Computed values

At the r2SCAN meta-GGA level, Cs3TlMo2O8 (P-3m1) shows a conduction-band density-of-states effective mass of 11 m_e, an effective conduction band density of states (300 K) of 9.5e+20 cm⁻³, a gap to the next-higher conduction band of 0.00 eV, a hole effective mass of 4.4 m_e, a m*_DOS,h of 5.9 m_e and a valence-band effective DOS at 300 K of 3.6e+20 cm⁻³.